Computed values

At the RPBE level, Co/Ru(0001) (single adatom, 1 ML H in fcc hollows) (remark: the same calculation in r2SCAN+rVV10 missed its lab check on barriers) shows a ΔE_hop, easy direction of 0.348 eV. At the r2SCAN ΔSCF level, the nearest metal to an H on metal at an O vacancy holding two H (charge 0) in a-InGaZnO4 at a low density of 4.75 g/cm³ (remark: not checked against measurements; a learned potential made the glass) shows a Ga 2p binding energy minus its mean value in the defect-free film (averaged over 6 Ga sites) of -0.03 eV, a Ga 2p binding energy minus its mean value in the defect-free film (minimum over 6 Ga sites) of -0.24 eV, a Ga 2p binding energy minus its mean over Ga atoms in the defect-free film, highest of 6 sites where the atom in question is Ga of 0.29 eV, a 1σ spread of the Ga 2p core-level binding-energy shift over 6 sites where that atom is Ga of 0.20 eV, an In 3d binding energy minus its mean value in the defect-free film (averaged over 5 In sites) of 0.09 eV and an In 3d binding energy minus its mean value in the defect-free film (minimum over 5 In sites) of -0.12 eV. At the r2SCAN level, Ir migration by the vacancy mechanism in Al3Sc (Pm-3m) (on Al's site, paired with a vacancy of Al) shows a Bader charge on Ir at the saddle point of -3.37 e, a magnetic moment of Ir at the transition state of 0.0 μ_B, a saddle-point relaxation volume of 0.9 Å³, a d_min(Ir-Al) at the TS of 2.44 Å and a d_min(Ir-Sc) at the TS of 2.93 Å. At the PBEsol ΔSCF on r2SCAN+rVV10 geometries level, a Hf atom (in Cl3Hf; bonded to 3 Cl, and to 4 N of the surface) of the adsorbed product of the step N-H* + HfCl4 → N-HfCl3* + HCl on β-Si3N4(0001) slab terminated by 6.0 NH2 and 6.0 NH per square nanometer of surface (at a coverage of 0.67/nm²) (remark: its lab check passed, but had no case like this; its calibration, in a metal, may not carry over; the product may have lower forms; less sure, as electrons probably drifted into a level that the hole pulls down; less sure for a transition metal in a compound) shows a Hf 4f7/2 core-level binding energy (CLBE, from the surface's pre-adsorption vacuum level, aligned to one measured peak) of 19.96 eV. According to HSE06-D3//r2SCAN+rVV10, SiF4 adsorbed on bare monoclinic ZrO2(-111) (coverage 0.75 per nm², reacted: split into SiF3 (on O and Zr) and F (on Zr), 1 Si-F bond opened) (remark: not checked against measurements; other products may be lower) has an energy change on reactive adsorption of the gas-phase molecule (negative if exothermic) of -2.23 eV. At the LAK on r2SCAN geometries level, Bi-substituted 3C-SiC (F-43m) at a doping level of 3.0×10²¹ atoms/cm³ (6.25% of C lattice positions) (non-SOC calculation, ordered array of neutral impurities, host at its undoped r2SCAN lattice constants) (remark: not checked against measurements; one dopant per cell can't show mixed charge states) shows a free-electron count per dopant of 1. At the r2SCAN level, Rh (Fm-3m, no. 225) (tensile axis ∥ [210], all other σij = 0) shows a relative change in volume ΔV/V0 under 1% tensile strain of 0.5 %, a relative change in volume ΔV/V0 under 2.5% tensile strain of 1.2 %, a relative change in volume ΔV/V0 under 5% tensile strain of 2.3 %, a relative change in volume ΔV/V0 under 7.5% tensile strain of 3.4 %, a relative change in volume ΔV/V0 under 8.8% tensile strain of 3.8 % and a relative change in volume ΔV/V0 under 10% tensile strain of 4.1 %. According to rev-vdW-DF2, SiH2(CH3)2 adsorbed on the Mo (110) facet (remark: some starts fell apart, so it may be short-lived) has a minimum adsorbate–surface Si–Mo distance of 2.59 Å, a minimum adsorbate–surface H–Mo distance of 1.81 Å, a maximum C–Si bond distance in the adsorbate of 1.92 Å and a d_Si–H of the adsorbed species of 1.75 Å. According to r2SCAN+rVV10, a neutral B atom on Si's site in H-saturated 4H-SiC(000-1) (lateral cell area of 0.98 nm²) has a bond length averaged over all bonds from a second-atomic-layer B atom to the host lattice of 1.73 Å, a mean length of the B atom's bonds to the host (in the fourth atomic layer) of 1.76 Å and a mean distance from boron in the sixth atomic layer to its bonded host neighbours of 1.77 Å. At the DD-r2SCAN level, a nearest-neighbor As_Si–Va_O pair in low quartz (SiO2) (lowest formation energy configuration for each q) (remark: the supercell may bias an open shell's anisotropy; not checked against measurements) shows a biaxial strain coefficient of the formation energy, (001) plane, tensile strain positive, charge state q = 0 of 12 meV/%, a minimum ∂E_form/∂ε over orientations, uniaxial tension along [100] with lateral relaxation, charge state 0 of -1 meV/% and a maximum ∂E_form/∂ε over orientations, uniaxial tension along [100] with lateral relaxation, charge state 0 of 15 meV/%. At the HSE06 (relaxed in HSE06) level, N on O's site in amorphous In-Ga-Zn oxide (In:Ga:Zn = 2:1:1) (at an O site originally bonded to In at 2.02 Å, In at 2.06 Å, In at 2.12 Å) (remark: a learned potential made the glass; not checked against measurements, and a related check on crystals missed; one site in one model) shows a trap depth Ec − Et (+/0) of 0.36 eV, a trap depth Ec − Et (0/-) of 0.67 eV, a trap level Et − Ev (+/-) of 1.68 eV, a trap level Et − Ev (+/0) of 1.84 eV and a trap level Et − Ev (0/-) of 1.52 eV. According to DD-PBE0 on HSE06 geometries, Va_Si in diamond cubic Si (Fd-3m, no. 227) (charge -1, spin 1/2, about C2v symmetry, nucleus: Si with 4 Si at 2.35 to 2.36 Å, 3.99 Å from the atom with the most spin, mean of 4 alike) (remark: not the lowest state that a search found; the ground state is unsure; the isotropic part lacks core polarization) has an isotropic hyperfine constant a(²⁹Si) of -11.7 MHz and a ²⁹Si dipolar hyperfine coupling T (A∥ = a_iso + 2T) of -2.18 MHz.